Computed values

| crystal | system | theory | density of states within about 0.4 eV of the Fermi level [states/eV per atom] | spin polarisation near the Fermi level [%] | net spin moment of the cell [μB] | largest spin moment on one atom [μB] |
|---|---|---|---|---|---|---|
| elpasolite Rb2NaVF6 | neutral rubidium monovacancy, periodic cell with 30 atoms | PBEsol | 0.433 | 100 | 5 | 1.450 |